DFT results

Within r2SCAN+rVV10, InSbTe2 (space group P21/m) is found to have a V/N of 31 Å^3/atom.

Within r2SCAN+D3(BJ), the neutral point defect V(Zn) (site 2 of 2) in Mg2S5Zn3 (space group Imm2, no. 44) (30-atom simulation cell, with respect to the elemental phases) (remark: doubtful: it includes the strain energy of another functional's geometry) is found to have a defect formation enthalpy ΔHf of 4.9 eV.

Within r²SCAN, the (100) surface of Pd6ZnSi (space group I4/mmm) (6.1 Å film) is found to have a surface formation energy of 1.4 J/m².

The neutral point defect As(i) in As2BGa3N2 (space group Cm, no. 8) (32-atom simulation cell, with respect to the elemental phases) was studied in vdW-DF-cx (remark: doubtful: it includes the strain energy of another functional's geometry), where its defect formation enthalpy ΔHf equals 3.6 eV.

Within BEEF-vdW, CoFeNi3(110) surface (space group Cmcm, no. 63) (d_slab = 13.8 Å) is found to have a workfunction of 4.7 eV.

Within HSEsol, Ge7Si (space group Pm, no. 6) is found to have a calculated largest energy gap near the Fermi level of 0.464 eV and a calculated energy separation between the highest filled and lowest empty states of 0.464 eV.

Within HSE06, MnNb4Ta3(110) surface (space group P4/mmm, no. 123) (d_slab = 6.8 Å) is found to have a degree of spin polarisation around EF of -14.84 % and a maximum atom-resolved spin moment of 4.039 μ_B.

Within HSE06, MoRh(110) surface (space group P4/mmm, no. 123) (d_slab = 11.5 Å) is found to have a density of states N(E) averaged over approximately EF ± 0.2 eV of 0.635 states/eV per atom.

The point defect Cd(Ga) in Ga2GeO4 (space group Ama2, no. 40) (on 1 of 12 sublattice sites) was studied in HSE06, where its calculated largest energy gap near the Fermi level equals 2.076 eV, its calculated energy separation between the highest filled and lowest empty states equals 1.966 eV, its total magnetization of the cell equals 1 μ_B and its maximum atom-resolved spin moment equals 0.184 μ_B.

Within PBEsol, CGe6Si5Sn2 (space group P1, no. 1) is found to have a calculated largest energy gap near the Fermi level of 0.311 eV and a calculated energy separation between the highest filled and lowest empty states of 0.311 eV.

Pd2Pt2SiGe (space group Imma) was studied in r²SCAN, where its density of states N(E) averaged over approximately EF ± 0.4 eV equals 0.203 states/eV per atom, its shear modulus (VRH average) equals 30.90 GPa, its Young's modulus E in the Hill approximation equals 87.61 GPa, its highest phonon frequency at q = 0 for the cell used in the calculation equals 419.1 cm^-1, its mixing enthalpy with respect to P4/nmm PdPtGe and P4/nmm PdPtSi equals 4.269 meV/atom and its Poisson's ratio (Voigt–Reuss–Hill average) equals 0.418.

Within HSE06, AlInPSb(11-20) surface (space group P3m1, no. 156) (d_slab = 8.5 Å) is found to have an average nearest-neighbor distance of 2.509 Å, a z_max − z_min of the slab's atomic positions of 7.662 Å and a shortest interatomic distance d_min of 2.297 Å.

Within r2SCAN+SOC, the (11-20) surface of InSnSb (space group P3m1) (8.6 Å film) (remark: doubtful: it includes the strain energy of another functional's geometry) is found to have a surface formation energy of 0.4 J/m².

Within PBEsol, Zn incorporated on the B sublattice (next to 4 N) in B$_5$N$_3$P$_2$ (space group Imm2) (1/35 substitution) is found to have a substitution energy E_sub of 1.1 eV.

Co5FeNi12 (space group Cmmm, no. 65) was studied in MEAM (force field), where its shear modulus (VRH average) equals 91.21 GPa, its Young's modulus E in the Hill approximation equals 237.3 GPa, its Poisson's ratio (Voigt–Reuss–Hill average) equals 0.301, its aggregate compressional wave velocity VP equals 6.027 km s⁻¹, its aggregate shear-wave velocity VS equals 3.216 km s⁻¹ and its θD^el equals 480.4 K.

As2LaPt2Sr(11-20) surface (space group P-3m1, no. 164) (d_slab = 6.4 Å) was studied in HSE06, where its calculated band gap Eg equals 0.0 eV.